Calculated properties

- heavily doped AlSb (F-43m) with 3.12% substitution of Al by C ([C] = 5.4×10²⁰ cm⁻³), ordered neutral dopants, r2SCAN+rVV10 lattice parameters of the pristine host, spin-orbit coupling neglected: HSE06 on r²SCAN geometries (remark: not checked against measurements) C contribution to the conduction band minimum 3.6 %, CBM spin splitting (minority − majority) 0.046 eV
- C-doped InAlP2 (P-4m2, 3.12% of In sites substituted, 3.4×10²⁰ cm⁻³), chemically ordered alloy, supercell of neutral dopants, lattice constants from undoped r2SCAN, m dopant site, SOC not included: TASK on r²SCAN geometries (remark: not checked against measurements; another form is close in energy, and other methods may prefer it) C contribution to the conduction band minimum 1.2 %, CBM spin splitting (minority − majority) 0.013 eV